First-principles data

Formula	Space group	Functional	Remark	Volume [Å³/atom]
ordered ZnIn0.5Ga1.5O4	R-3m	PET-OMAD-S (machine-learned potential)	-	11
IrRhCdGa	F-43m	HSE06	-	15
MgZn3S4	Pmm2	r2SCAN	-	20
Cu2SOH2	Pmn2_1	MACE-MPA-0+D3(BJ) (machine-learned potential)	doubtful: it relaxed to a cell whose proportions differ from the given one's by over 8%	12